Computed values

crystal & system & theory & remark & segregation energy at the most favorable segregation site, referenced to the lowest-energy bulk Rh site (negative means segregation is favorable) [eV] \\
\hline
Zn at the Σ5 (210)[001] symmetric tilt grain boundary in fcc Rh & number of solute atoms per unit GB area = 1.24 nm⁻² & RPBE & the same calculation in r2SCAN missed its lab check & -0.24 \\